gaseous ZnBr2, name: zinc dibromide
functional: binary-encounter-Bethe (BEB) theory on G0W0 levels//ωB97X-D3(BJ)
remark: this method missed its lab check
peak total electron-impact ionization cross section: 11.1 Å²

gaseous RuCp(CO)2, name: dicarbonyl(cyclopentadienyl)ruthenium
functional: binary-encounter-Bethe (BEB) theory on G0W0 levels//ωB97X-D3(BJ)
remark: not checked against measurements
peak total electron-impact ionization cross section: 24.1 Å²
electron energy at the peak of the ionization cross section: 78 eV

gaseous ZnCl(hmds), name: (bis(trimethylsilyl)amido)chlorozinc
functional: binary-encounter-Bethe (BEB) theory on G0W0 levels//ωB97X-D3(BJ)
remark: this method missed its lab check
peak total electron-impact ionization cross section: 33.7 Å²

gaseous GeBrI2, name: bromodiiodogermyl radical
functional: binary-encounter-Bethe (BEB) theory on G0W0 levels//ωB97X-D3(BJ)
remark: this method missed its lab check
peak total electron-impact ionization cross section: 19.1 Å²

gaseous SiCl2(OH), name: dichloro(hydroxo)silicon
functional: binary-encounter-Bethe (BEB) theory on Hartree-Fock orbitals with an ωB97M-V threshold
remark: this method missed its lab check
peak total electron-impact ionization cross section: 10.3 Å²

gaseous Ru(C4H6)(CO)2, name: (butadiene)dicarbonylruthenium
functional: binary-encounter-Bethe (BEB) theory on G0W0 levels//ωB97X-D3(BJ)
remark: not checked against measurements
peak total electron-impact ionization cross section: 23.1 Å²
electron energy at the peak of the ionization cross section: 78 eV

gaseous AlMe2(tBu), name: (tert-butyl)dimethylaluminium
functional: binary-encounter-Bethe (BEB) theory on Hartree-Fock orbitals with an ωB97M-V threshold
remark: this method missed its lab check
peak total electron-impact ionization cross section: 20.0 Å²

gaseous SeMe(OtBu), name: (tert-butoxo)(methyl)selenium
functional: binary-encounter-Bethe (BEB) theory on Hartree-Fock orbitals with an ωB97M-V threshold
remark: this method missed its lab check
peak total electron-impact ionization cross section: 18.7 Å²

gaseous BMe2(O2CH), name: (formato)dimethylborane
functional: binary-encounter-Bethe (BEB) theory on G0W0 levels//ωB97X-D3(BJ)
remark: this method missed its lab check
peak total electron-impact ionization cross section: 13.1 Å²

gaseous InF2Cl, name: chlorodifluoroindium
functional: binary-encounter-Bethe (BEB) theory on G0W0 levels//ωB97X-D3(BJ)
remark: this method missed its lab check
peak total electron-impact ionization cross section: 9.20 Å²

gaseous Ta(vinyl)F4, name: tetrafluoro(vinyl)tantalum
functional: binary-encounter-Bethe (BEB) theory on G0W0 levels//ωB97X-D3(BJ)
remark: not checked against measurements
peak total electron-impact ionization cross section: 13.3 Å²
electron energy at the peak of the ionization cross section: 98 eV

gaseous B2Cl4, name: diboron tetrachloride
functional: binary-encounter-Bethe (BEB) theory on G0W0 levels//ωB97X-D3(BJ)
remark: this method missed its lab check
peak total electron-impact ionization cross section: 16.6 Å²

gaseous B(SiMe3)Cl2, name: dichloro(trimethylsilyl)borane
functional: binary-encounter-Bethe (BEB) theory on G0W0 levels//ωB97X-D3(BJ)
remark: this method missed its lab check
peak total electron-impact ionization cross section: 21.7 Å²

gaseous BH(CO), name: carbonylhydridoboron
functional: binary-encounter-Bethe (BEB) theory on G0W0 levels//ωB97X-D3(BJ)
remark: this method missed its lab check
peak total electron-impact ionization cross section: 5.42 Å²

gaseous YCl3(PMe3), name: trichloro(trimethylphosphine)yttrium
functional: binary-encounter-Bethe (BEB) theory on Hartree-Fock orbitals with an ωB97M-V threshold
remark: not checked against measurements
peak total electron-impact ionization cross section: 24.7 Å²
electron energy at the peak of the ionization cross section: 71 eV

gaseous Si(NMe2)3(NEtMe), name: tris(dimethylamino)(ethylmethylamino)silane
functional: binary-encounter-Bethe (BEB) theory on Hartree-Fock orbitals with an ωB97M-V threshold
remark: this method missed its lab check
peak total electron-impact ionization cross section: 36.0 Å²

gaseous SiCl(NCO), name: chloro(isocyanato)silicon
functional: binary-encounter-Bethe (BEB) theory on G0W0 levels//ωB97X-D3(BJ)
remark: this method missed its lab check
peak total electron-impact ionization cross section: 11.0 Å²

gaseous Cu(hfac), name: (hexafluoroacetylacetonato)copper
functional: binary-encounter-Bethe (BEB) theory on G0W0 levels//ωB97X-D3(BJ)
remark: not checked against measurements
peak total electron-impact ionization cross section: 22.0 Å²
electron energy at the peak of the ionization cross section: 111 eV

gaseous In(NMe2)2, name: bis(dimethylamido)indium
functional: binary-encounter-Bethe (BEB) theory on G0W0 levels//ωB97X-D3(BJ)
remark: this method missed its lab check
peak total electron-impact ionization cross section: 22.8 Å²

gaseous GaH3(PH3), name: trihydrido(phosphine)gallium
functional: binary-encounter-Bethe (BEB) theory on G0W0 levels//ωB97X-D3(BJ)
remark: this method missed its lab check
peak total electron-impact ionization cross section: 9.51 Å²

gaseous SeO(OH), name: hydroxooxoselenium
functional: binary-encounter-Bethe (BEB) theory on Hartree-Fock orbitals with an ωB97M-V threshold
remark: this method missed its lab check
peak total electron-impact ionization cross section: 6.31 Å²

gaseous FeCp(NH2), name: amido(cyclopentadienyl)iron
functional: binary-encounter-Bethe (BEB) theory on G0W0 levels//ωB97X-D3(BJ)
remark: not checked against measurements
peak total electron-impact ionization cross section: 18.7 Å²
electron energy at the peak of the ionization cross section: 78 eV

gaseous Htfac, name: trifluoroacetylacetone (enol)
functional: binary-encounter-Bethe (BEB) theory on G0W0 levels//ωB97X-D3(BJ)
remark: this method missed its lab check
peak total electron-impact ionization cross section: 16.6 Å²

gaseous SnMe3(CF3), name: trimethyl(trifluoromethyl)tin
functional: binary-encounter-Bethe (BEB) theory on Hartree-Fock orbitals with an ωB97M-V threshold
remark: this method missed its lab check
peak total electron-impact ionization cross section: 16.0 Å²

gaseous GaCl2Br, name: bromodichlorogallium
functional: binary-encounter-Bethe (BEB) theory on G0W0 levels//ωB97X-D3(BJ)
remark: this method missed its lab check
peak total electron-impact ionization cross section: 13.0 Å²

gaseous BCl3(OMe2), name: trichloro(dimethyl ether)boron
functional: binary-encounter-Bethe (BEB) theory on G0W0 levels//ωB97X-D3(BJ)
remark: this method missed its lab check
peak total electron-impact ionization cross section: 19.9 Å²

gaseous PH2Me, name: methylphosphine
functional: binary-encounter-Bethe (BEB) theory on Hartree-Fock orbitals with an ωB97M-V threshold
remark: this method missed its lab check
peak total electron-impact ionization cross section: 7.38 Å²

gaseous La(NH2), name: amidolanthanum
functional: binary-encounter-Bethe (BEB) theory on G0W0 levels//ωB97X-D3(BJ)
remark: not checked against measurements
peak total electron-impact ionization cross section: 11.7 Å²
electron energy at the peak of the ionization cross section: 46 eV

gaseous PBr2, name: phosphorus dibromide
functional: binary-encounter-Bethe (BEB) theory on Hartree-Fock orbitals with an ωB97M-V threshold
remark: this method missed its lab check
peak total electron-impact ionization cross section: 11.3 Å²

gaseous TaI5, name: tantalum pentaiodide
functional: binary-encounter-Bethe (BEB) theory on G0W0 levels//ωB97X-D3(BJ)
remark: not checked against measurements
peak total electron-impact ionization cross section: 33.6 Å²
electron energy at the peak of the ionization cross section: 52 eV

gaseous Ga(NEtMe)3, name: tris(ethylmethylamido)gallium
functional: binary-encounter-Bethe (BEB) theory on G0W0 levels//ωB97X-D3(BJ)
remark: this method missed its lab check
peak total electron-impact ionization cross section: 38.0 Å²

gaseous YCl2(OtBu), name: (tert-butoxo)dichloroyttrium
functional: binary-encounter-Bethe (BEB) theory on Hartree-Fock orbitals with an ωB97M-V threshold
remark: not checked against measurements
peak total electron-impact ionization cross section: 21.7 Å²
electron energy at the peak of the ionization cross section: 76 eV